Compound, Symmetry, Case, Theory, Remark, Result
BaCaAu2Sb2, P-3m1, -, DFT-PBEsol, -, lowest zone-center optical phonon frequency (negative if imaginary) 20.64 cm⁻¹
ScAl3N4, Amm2, -1.6% uniaxial strain along [010], PET-OMAD-S (machine-learned potential), -, mean atomic volume 11.3 Å3/atom
ScPdP, F-43m, -, mBJ, -, average electron effective mass 1.41 m0
MnPd3O6, Cmmm, -, DFT (r2SCAN), -, crystallographic density D_x 7.016 g cm⁻³; average distance from each atom to its closest neighbor 2.006 Å; unit-cell edge length a 7.164 Å; unit-cell edge length b 9.920 Å; unit-cell edge length c 3.132 Å; average bond length from Pd to its 4 closest atoms 1.991 Å
Be2CuAlTe4, I-42m, P = 3 GPa, DFT-PBEsol, -, low-frequency dielectric constant 9.9
TaNbTi2C2, P3m1, -, HSEsol, -, density of electronic states g(E) within roughly 0.2 eV on either side of the Fermi level 0.797 states/eV per atom
chalcopyrite magnesium silicon nitride, -, uniaxially strained by +1.5% along [110], DFT-PBEsol, -, mean atomic volume 10.6 Å3/atom
W3Nb2MoRu3Ni3, P-1, -, r2SCAN+rVV10, -, calculated band gap 0.00 eV
AlInGaBAs4, Pm, -, DFT (r2SCAN), -, mean atomic volume 21.6 Å3/atom
Ni2In3, P-3m1, "uniaxial ε_[11-20] = +1.6%, ε_⊥ = 0", DFT-PBEsol, without LO-TO splitting, ω_max(Γ) 209 cm⁻¹
CsGeSbCl6, P312, -, PET-OMAD-S (machine-learned potential), -, shear modulus (VRH average) 3.99 GPa; E_Hill 10.86 GPa; elastic stiffness coefficient c11 23.33 GPa; elastic stiffness coefficient c12 15.28 GPa; elastic stiffness coefficient c13 9.59 GPa; elastic stiffness coefficient c33 12.15 GPa
Hf2PtAl3, Cmmm, -, hybrid DFT (HSE06), -, B_0 138 GPa
magnesium metaphosphate (MgP2O6), P-31m, -, SevenNet-0 (machine-learned potential), -, B_0 69 GPa
zinc-blende MgSe, F-43m, -1.2% biaxial strain in the (001) plane, DFT (r2SCAN), -, mean atomic volume 26.0 Å3/atom
MgSr2Sb2, P-3m1, -, DFT-PBEsol, -, E_f -0.71 eV per atom
Ba2HfZrO6, Fm-3m, P = 5 GPa, MS1, -, mean atomic volume 14.3 Å3/atom
AgCuAl2S4, I-42m, -, hybrid DFT (HSE06), -, calculated smallest valence-to-conduction band gap at the same k-point 2.640 eV
GaZn2Ge, R3m, same cell size and shape as GaAl2Ge, DFT (LDA), -, calculated band gap 0.00 eV
GaBr2I, C2/m, -, r2SCAN+rVV10, -, average Ga-site bond length (10 nearest neighbors) 3.418 Å
AgCuMgSnTe4, I-4, uniaxially strained by +2% along [001], WC, -, calculated band gap 0.00 eV
AlAgSeS, P3m1, -, hybrid DFT (HSE06), -, calculated smallest valence-to-conduction band gap at the same k-point 1.953 eV
LaAuZn2Ga, F222, -, DFT-PBEsol, "doubtful: the k-mesh, or the interpolation on it, may be too coarse", unit-cell edge length a 6.125 Å; unit-cell edge length b 6.132 Å
B4CO4, I-4, -, HISS, -, lowest zone-center optical phonon frequency (negative if imaginary) 508.6 cm⁻¹
RhPt3Zn4, P4/mmm, +3% [100]/[001] shear strain, DFT-PBEsol, -, density of electronic states g(E) within roughly 0.2 eV on either side of the Fermi level 0.213 states/eV per atom; E(ε) − E(0) 4.281 meV atom⁻¹; shear component of the stress tensor 3.313 GPa
RbInSnBr6, P312, -, DFT-PBEsol, without LO-TO splitting, ω_max(Γ) 178 cm⁻¹
ZrSnS2Se2, Imm2, -, DFT-PBEsol, -, shear modulus (VRH average) 18.89 GPa; E_Hill 47.81 GPa; Poisson's ratio (Hill) 0.266; polycrystalline longitudinal sound velocity 3.491 km s⁻¹; aggregate shear-wave velocity V_S 1.973 km s⁻¹; Debye temperature from elastic constants 224.5 K
Mo3WO12, Pm, -, HISS, -, highest zone-center phonon frequency of the computed cell 1102 cm⁻¹
Ga2InNAs2, Cm, -, DFT-PBEsol, -, density of electronic states g(E) within roughly 0.4 eV on either side of the Fermi level 0.092 states/eV per atom; highest zone-center phonon frequency of the computed cell 554.8 cm⁻¹
HfZrSnS6, Cm, -, CAM-B3LYP, -, calculated band gap 4.44 eV
Mg6SnPbNF, F-43m, -, DFT (r2SCAN), -, E_f -0.78 eV per atom
Bi4Sb2S3, P-3m1, -, r2SCAN+rVV10, -, mean atomic volume 28.5 Å3/atom
Zn6S2SeTe3, P3m1, -, DFT-PBEsol, -, E_f -0.53 eV per atom